1. amorphous SiO$_2$ (4.1 OH/nm²), etch step (*O)2SiF(OH) + HF(g) + H2O(g) → (*O)SiF2(OH) + *OH + H2O(g) (HF breaking the Si-O back bond, with H2O as the proton's relay), initial bond lengths at one Si site: Si–F 1.59 Å, Si–O 1.59, 1.61, 1.63 Å, cell area 1.45 nm²: HSE06-D3(BJ)//r2SCAN+rVV10 (remark: not checked against measurements; one patch of a glass that a learned potential made; one site of one small amorphous model; the reference surface relaxed to a lower form; the surface is metastable, as it has a lower form) joint adsorption energy of both molecules prior to reaction, with negative values for bound states -1.16 eV, net reaction energy including product desorption, relative to the separated reactants -0.28 eV, reaction energy ΔE = E(separated products) − E(separated reactants), best site found -0.62 eV, reaction energy from the separated reactants to the adsorbed products, before desorption -0.94 eV
2. Si(100) 2×1 with each dimer OH-capped on one atom and H-capped on the other, the OH-capped atoms all on the same side of the row, etch step (*Si)2(*SiH)Si(OH) + H2O(g) + H2O(g) → (*Si)2Si(OH)2 + *SiH2 + H2O(g) (H2O breaking the Si-Si dimer bond, with a second H2O as the proton's relay), cell area 1.18 nm²: ωB97M-V//r2SCAN+rVV10 with a CCSD(T) cluster correction (remark: not checked against measurements) joint adsorption energy of both molecules prior to reaction, with negative values for bound states -1.25 eV, net reaction energy including product desorption, relative to the separated reactants -1.08 eV, reaction energy from the separated reactants to the adsorbed products, before desorption -1.40 eV, product desorption energy 0.31 eV
3. β-Si$_3$N$_4$(0001) passivated by 6.0 NH$_2$ and 6.0 NH per nm², etch step (*N)2(*NH)Si(NH2) + HF(g) + NH3(g) → (*N)(*NH)SiF(NH2) + *NH + NH3(g) (HF breaking the Si-N back bond (to *N), with NH3 as the proton's relay), cell area 1.50 nm²: r2SCAN+rVV10 (remark: not checked against measurements) joint adsorption energy of both molecules prior to reaction, with negative values for bound states -1.23 eV
4. fluorinated monoclinic ZrO2(-111), with 18.0 F per nm², etch step *ZrF5 + *O + HF(g) + H2O(g) → *ZrF5-F + *O-H + H2O(g) (HF splitting its H-F bond over ZrF5 and O, with H2O as the proton's relay), 1.33 nm² cell: HSE06-D3(BJ)//r2SCAN+rVV10 (remark: not checked against measurements; the surface is metastable, as it has a lower form) joint adsorption energy of both molecules prior to reaction, with negative values for bound states -1.73 eV
5. Si$_{0.5}$Ge$_{0.5}$(100)-(2×1) with its dimer atoms each bearing one H, etch step (*Ge)GeF3 + HF(g) + H2O(g) → *GeH + GeF4(g) + H2O(g) (HF breaking the last Ge-Ge back bond, with H2O as the proton's relay; once the site has reacted with 2 HF), cell area 1.22 nm²: rev-vdW-DF2//r2SCAN+rVV10 (remark: not checked against measurements; one random arrangement of the alloy) joint adsorption energy of both molecules prior to reaction, with negative values for bound states -0.91 eV, net reaction energy including product desorption, relative to the separated reactants 0.52 eV, reaction energy from the separated reactants to the adsorbed products, before desorption 0.39 eV, total desorption energy of both volatile products 0.13 eV
6. H-terminated Ge(100)-(2×1) (one H per dimer atom), etch step (*Ge)2GeF2 + HF(g) + H2O(g) → (*Ge)GeF3 + *GeH + H2O(g) (HF breaking the Ge-Ge back bond, with H2O as the proton's relay; once the site has reacted with 1 HF), in-plane cell area of 1.28 nm²: r2SCAN+rVV10 (remark: not checked against measurements) simultaneous adsorption energy of both reactant molecules (below zero when bound) -1.03 eV, energy of the separated products relative to the separated reactants -0.13 eV, reaction energy from separated reactants to adsorbed products -0.50 eV, desorption energy of the gas-phase product 0.37 eV
7. GaAs(110), with one OH on each top Ga and one H on each top As, etch step *Ga + *AsH + HF(g) + HF(g) → *Ga-F + *AsH-H + HF(g) (HF splitting its H-F bond over Ga and AsH, with a second HF as the proton's relay), cell area 1.35 nm²: ωB97M-V//r2SCAN+rVV10 (remark: not checked against measurements; the surface is metastable, as it has a lower form) joint adsorption energy of both molecules prior to reaction, with negative values for bound states -1.66 eV, net reaction energy including product desorption, relative to the separated reactants 0.89 eV, reaction energy from the separated reactants to the adsorbed products, before desorption 0.42 eV
8. aminated m-HfO$_2$(001) with 3.8 bridging NH$_2$ and 3.8 bridging OH per nm², etch step *Hf + *OH + HF(g) + H2O(g) → *Hf-F + H2O(g) + H2O(g) (HF turning OH into H2O, with H2O as the proton's relay), cell area 1.06 nm²: r2SCAN+rVV10 (remark: not checked against measurements; the surface is metastable, as it has a lower form) joint adsorption energy of both molecules prior to reaction, with negative values for bound states -1.26 eV
9. hydroxylated tetragonal SrTiO3(001), SrO-ended, with 3.3 OH that bridge two Sr and 3.3 lattice OH per nm², etch step *Sr + *OH + HF(g) + NH3(g) → *Sr-F + H2O(g) + NH3(g) (HF turning OH into H2O, with NH3 as the proton's relay, with its F going to Sr), 1.21 nm² cell: ωB97M-V//r2SCAN+rVV10 (remark: not checked against measurements; the surface is metastable, as it has a lower form) joint adsorption energy of both molecules prior to reaction, with negative values for bound states -1.36 eV, net reaction energy including product desorption, relative to the separated reactants -0.78 eV, reaction energy from the separated reactants to the adsorbed products, before desorption -2.06 eV, total desorption energy of both volatile products 1.27 eV
10. hydroxylated α-Al$_2$O$_3$(0001) slab bearing 15.3 bridge-bonded OH per nm², etch step *Al + *OH + HF(g) + NH3(g) → *Al-F + H2O(g) + NH3(g) (HF turning OH into H2O, with NH3 as the proton's relay), cell area 1.37 nm²: r2SCAN+rVV10 (remark: not checked against measurements) joint adsorption energy of both molecules prior to reaction, with negative values for bound states -1.34 eV, reaction energy ΔE = E(separated products) − E(separated reactants), best site found -0.74 eV